DFT results

Calculations on tetragonal ZrO2 (ε_biax = -1% in the (100) plane) with DFT (r2SCAN) yield a calculated VBM–CBM gap of 4.52 eV. As measured, unstrained ZrO2 (tetragonal, P42/nmc) has a band gap of 5.8 eV. With hybrid DFT (HSE06), we obtain for SrIrGe3 (space group No. 107) (at the lattice parameters of SrNiGe3) a calculated VBM–CBM gap of 0.00 eV. Calculations on cuprite (Cu2O) with vdW-DF3-opt1 yield a calculated VBM–CBM gap of 0.63 eV. In experiments on it, the band gap is 2.1 eV (direct). With DFT (r2SCAN), we obtain for PdP2S6 (space group Pmna) a calculated VBM–CBM gap of 1.42 eV. Calculations on Ti3N (space group No. 65) with optPBE-vdW yield a calculated VBM–CBM gap of 0.00 eV. With r2SCAN+D4, we obtain for Ga2AsSb (space group Cm) (+3% uniaxial strain along [100]) a calculated VBM–CBM gap of 0.26 eV. In experiments on unstrained GaAs0.5Sb0.5 (alloy, F-43m), the band gap is 0.81 eV. With hybrid DFT (HSE06), we obtain for SnSi3 (space group No. 59) (at the lattice parameters of GeSi3) a calculated VBM–CBM gap of 0.61 eV. Calculations on Ba4PbO5 (space group No. 79) (ε_biax = +2% in the (001) plane) with evGW0@r2SCAN yield a calculated VBM–CBM gap of 3.63 eV.